First-principles data

When GeOTi3 (#63) is calculated with r2SCAN, the permittivity at 633 nm (ε1) is -1.0 and the permittivity at 633 nm (ε2) is 21. We ran r2SCAN+rVV10 shifted to the HSE06 gap on Cs3ScU2Te6 (C2/m) and found that its refractive index at long wavelengths is 2.62, its electronic permittivity is 6.86, its refractive index at 589 nm is 2.32, its birefringence at long wavelengths is 0.334, its birefringence at 589 nm is 0.167 and its onset of direct absorption at 1 per μm is 1.19 eV. When NbNi4Ti5 (#123) is calculated with r2SCAN, the mean Bader basin volume (Ti) is 10.7 Å³, the mean Bader basin volume (Nb) is 21.4 Å³ and the mean Bader basin volume (Ni) is 17.0 Å³. When K2NiSe4V (#70) is calculated with r2SCAN+rVV10, the electrons per atom (filled shells, Se 4p) is 4.7 and the band centre from the valence band top (filled shells, Se 4p) is -2.94 eV. When Cd3F6GeSe2 (#12) is calculated with r2SCAN, the energy above hull is 49 meV/atom, the cohesive energy is 3.41 eV/atom and the density is 5.50 g/cm³. When Ga3La6Pd (#58) is calculated with r2SCAN, the electrons per atom (filled shells, Ga 4s) is 1.2, the band centre from the Fermi level (filled shells, Ga 4s) is -5.63 eV, the electrons per atom (filled shells, Ga 4p) is 2.1 and the band centre from the Fermi level (filled shells, Ga 4p) is -1.12 eV. When Ag2ZnF4 (Pbam) is calculated with r2SCAN, the elastic constant (C11) is 166 GPa, the elastic constant (C12) is 72.4 GPa, the elastic constant (C13) is 73.0 GPa, the elastic constant (C22) is 66.2 GPa, the elastic constant (C23) is 45.0 GPa and the elastic constant (C33) is 99.8 GPa. When ClEuO4Sb2 (#123) is calculated with r2SCAN, the sizes of spin moments (with spin-orbit coupling, Eu) is 5.96 μB. We ran r2SCAN on Bi3Pd4Sr2 (#64) and found that its nearest neighbours (Pd–Bi) is 2.82 Å and its nearest neighbours (Sr–Pd) is 3.07 Å. We ran r2SCAN on F4Fr2Mg (#139) and found that its electron effective mass is 0.38 m_e. We ran r2SCAN on Hf5Rh6Sc (#65) and found that its colour CIELAB (L*) is 66, its colour CIELAB (a*) is 15, its colour CIELAB (b*) is 7 and its colour CIELAB (C*) is 16. When NiScZr2 (#99) is calculated with r2SCAN, the shear modulus is 36.4 GPa, the Young's modulus is 95.9 GPa, the Poisson ratio is 0.32, the density is 6.00 g/cm³, the hydrostatic bulk modulus is 84.2 GPa and the universal anisotropy index is 1.5.